With r2SCAN+rVV10, we obtain for Ba4AuBi2 (R-3m, No. 166) a formation energy of -1.01 eV/atom.